MEAM (force field) run on hcp Ir (space group P63/mmc) finished: lowest Γ-point phonon frequency excluding acoustic modes (imaginary reported as negative) = 144.3 cm⁻¹
PET-OMat-S (machine-learned potential) run on delafossite CoO2Pt, (10-10)-plane biaxial strain: +1.5% finished: lowest Γ-point phonon frequency excluding acoustic modes (imaginary reported as negative) = 154.2 cm⁻¹